{"formula": "CH2CH2I adsorbed on Mo(110) precovered with 1.8 CH2CHCHCH2 per nm²", "case": "1.12 nm² cell", "xc": "rev-vdW-DF2", "remark": "an adsorbed state may be short-lived; the layer has a lower arrangement that the search missed", "shortest bond from adsorbate C to surface Mo [Å]": 2.31, "shortest bond from adsorbate H to surface Mo [Å]": 2.15, "shortest bond from adsorbate I to surface Mo [Å]": 2.80, "longest C-H bond length within the adsorbate [Å]": 1.13, "C-C bond length within the adsorbate [Å]": 1.48, "C-I bond length within the adsorbate [Å]": 2.35}